LDA predicts that BaHfO6SrTi (Pmm2, no. 25) (-3% biaxial strain in the (001) plane) has a total energy per atom referenced to zero strain of 30.15 meV/atom and an average in-plane stress (tensile positive) of -12.24 GPa.
LDA gives As2B5P3 (R3m, no. 160) (-1.5% uniaxial strain along [0001]) a total energy per atom referenced to zero strain of 3.402 meV/atom and a uniaxial stress (+ tensile, − compressive) of -6.074 GPa.